Simulation summary

compound  symmetry  method  volume per atom [Å3/atom]
Sr4Ag2N  I4/mmm  PET-OMat-S (machine-learned potential)  31.5